DFT results

Calculations on trigonal Bi₂Mg₂Sr (space group No. 164) (uniaxial strain ε = +2.4% along [112̄0]) with LDA yield a cell volume per atom of 30.7 Å3/atom. Calculations on hexagonal In₄O₄SeS (space group No. 187) with AM05 yield a cell volume per atom of 15.6 Å3/atom.